Calculated properties

formula & space group & system & functional & remark & result \\
\hline
O3* → O2* + O* on Ru(0001) precovered with 2.0 CH2CHCHCH2/nm² & - & surface cell area 1.02 nm² & r2SCAN+rVV10//rev-vdW-DF2 & the same calculation in rev-vdW-DF2 missed its lab check on clean surfaces' barriers; an adsorbed state may be short-lived; no saddle, as the path falls straight to the products; a reactant or product has no intact minimum; further bonds break past the saddle & energy of the proposed path's top above the separately adsorbed products 3.07 eV \\
bulk solid phase of NiF2 & P42/mnm & etch reaction NiF2(s) + 2 HCOOH(g) → Ni(HCOO)2(g) + 2 HF(g) & ωB97M-V//r2SCAN+rVV10 & only r2SCAN+rVV10 has a lab check's verdict; another spin state is close in energy & overall reaction energy per atom removed 2.72 eV \\
gas-phase ligand exchange Ta((CH3)3CN)(N(CH3)2)3 + BH3 → TaH((CH3)3CN)(N(CH3)2)2 + BH2N(CH3)2 & - & - & ωB97X-D3(BJ) & - & transition-state entropy at 298 K and 1 bar (relative to the separated reactants, singlet path, step 2 of 2) -160.0 J/(mol K); zero-point contribution to the transition-state enthalpy (relative to the separated reactants, singlet path, step 2 of 2) 14.8 kJ/mol \\
CaF2 & Fm-3m & La on Ca's site, net spin 0 μB at charge +1 and 1 μB at charge 0 & r2SCAN + one-dimensional multiphonon theory with HSE06 coupling & from an extrapolated curve; such values missed their lab check badly, and real capture can be far faster & direct multiphonon capture cross-section at 300 K (electron capture at charge +1) 6.7e-15 cm² \\
amorphous In-Ga-Zn oxide (In:Ga:Zn = 2:1:1) & - & In atom (bonded to 5 O at 2.12 to 2.20 Å), defect-free, quenched sample 8 & r2SCAN with semicore states & such values missed their lab check, which had only other elements; a learned potential made the glass & quadrupole coupling C_Q of ¹¹⁵In -94 MHz \\
fourth intermediate in the aqueous cleavage of the Si-N bond of SiF3-N(SiH3)2 (a cluster model of silicon nitride) by acetic acid & - & 3 further explicit waters, etchant at 1 mol/L, associative path; at this point: adduct & ωB97M-V/SMD//B3LYP-D4 & - & Si-N Wiberg bond order (bond to the leaving group) 0.45; intrinsic atomic orbital charge on the central Si 1.92 e; intrinsic atomic orbital charge on the leaving N -1.08 e \\
Hf & P63/mmc & Mo on Hf's site & r²SCAN & - & magnetic moment of Mo 0 μB; relaxation volume -6.9 Å³; shortest Mo-Hf distance 2.87 Å \\
atomic F adsorbed on Al/Rh-terminated RhAl(110) precovered with 6.9 Al(CH3) per nm² & - & 1.01 nm² cell & rev-vdW-DF2 & this method missed its lab check on clean surfaces; the surface itself rearranges; the layer rearranges into a higher form than its reference, and a lower one may exist & adsorption energy (negative if bound) -4.58 eV; change in adsorption energy from the clean surface (positive if weaker) 0.14 eV \\
bare β-Si3N4(0001) & - & Cl atom (in Cl2Si; bonded to Si, and to Si of the surface) of the adsorbed product of the step SiCl3* → SiCl2* + Cl* (earlier: Si2Cl6 dissociates at its bond to SiCl3; SiCl3 = trichlorosilyl), coverage 0.67 per nm² & r2SCAN ΔSCF on r2SCAN+rVV10 geometries & its lab check passed, but had no case like this; the surface is metastable, as it has a lower form; the product may have lower forms & core-level Cl 2p3/2 binding energy (from the vacuum level of the adsorbate-free surface, calibrated to one measured line) 205.85 eV \\
rock salt ZnS with Ca on 41.7% of the cation sites & - & stress-free, one quasi-random Zn28Ca20S48 cell & DFT-LDA & the same calculation in r2SCAN+rVV10 missed its lab check & energy relative to the wurtzite phase 36.8 meV per formula unit \\
hydroxyl-terminated beta-Ga2O3 (010) surface carrying 5.8 OH/nm² at terminal sites and 5.8 OH/nm² at bridging sites & - & Zr atom (in C9H17N2Zr; bonded to 2 N and 5 C, and to 3 O of the surface) of the adsorbed product of the step O-H* + ZrCp(NMe2)3 → O-Zr(C5H5)(NMe2)2* + HNMe2, 0.73 nm⁻² coverage & HSE06 ΔSCF on r2SCAN+rVV10 geometries & its lab check passed, but had no case like this; its calibration, in a metal, may not carry over; the product may have lower forms; less sure for a transition metal in a compound & core-level Zr 3d5/2 binding energy (from the vacuum level of the adsorbate-free surface, calibrated to one measured line) 186.17 eV \\
wet-etch cleavage of the Si-C bond of SiF3-CH2NH2 by HF2⁻ in water (cluster stand-in for an as-deposited or plasma-exposed low-k film) & - & 3 additional explicit H₂O, etchant at 1 mol L⁻¹, associative reaction path & DLPNO-CCSD(T)/CBS//B3LYP-D4 plus ωB97M-V/SMD solvation & this method missed its lab check & Gibbs energy barrier at 25 °C (largest rise from the reactants or any minimum reached first) 122.9 kJ/mol; log10 of the Eyring rate per bond in s⁻¹ (25 °C, 1 mol/L of etchant) -8.7 \\
h-BN & P63/mmc & B on N's site next to interstitial H, at the measured lattice, charge 0, spin 1/2, about Cs symmetry, nucleus: N with 3 B at 1.43 to 1.46 Å, 2.55 Å from the atom with the most spin, mean of 2 alike & r2SCAN on HSE06 geometries & in a test radical the isotropic part was over 25% off the all-electron value & isotropic ¹⁴N hyperfine coupling a 4.60 MHz; axial ¹⁴N hyperfine coupling b (A∥ = a + 2b) 1.58 MHz \\
orthorhombic Hf0.5Zr0.5O2 capacitor with TiN(111) electrodes & - & Hf atom (bonded to 5 O at 2.05 to 2.42 Å and 1 Ti at 3.03 Å; 3.8 Å from the defect's centre; 2.7 Å into the orthorhombic Hf0.5Zr0.5O2 from the electrode's outer plane that the polarization points away from) at F on O's site (1.4 Å outside the electrode's outer plane that the polarization points away from) in a stack & LAK ΔSCF on r2SCAN geometries & atoms' shifts narrowly missed their lab check; one small model of the interface; atoms move off their sites; the stack's own moments are left out; a final state screened by an electron from the metal, up to 1 eV under the poorly screened one; the oxide's binding energies are probably too high & difference of the Hf 4f binding energy from that of gaseous HfF4 (the solid's counted from the Fermi level, and the gas's from the vacuum level) -9.06 eV \\
alpha-Al2O3 & R-3c & Mg-Cu pair (Mg(Al)–Cu(i)), charge 0, atom: Mg with 6 O at 1.94 to 2.09 Å, 1 Cu at 2.15 Å and 1 Al at 2.48 Å, part of the defect & r2SCAN ΔSCF & such values missed their lab check, which had only other elements; the frozen core may make Mg's shifts 10 to 20% too large & core-level Mg 2p binding-energy shift (relative to Mg on Al's site at charge -1) 0.47 eV; initial-state part of the Mg 2p shift (relative to Mg on Al's site at charge -1) 0.74 eV; final-state (screening) part of the Mg 2p shift (relative to Mg on Al's site at charge -1) -0.27 eV \\
GaP (F-43m) with Cd replacing 3.12% of the Ga atoms (7.7×10²⁰ cm⁻³) & - & periodically repeated neutral dopants, lattice constants fixed at the undoped r2SCAN values, no SOC & LAK on r2SCAN geometries & not checked against measurements & number of free holes per dopant 1 \\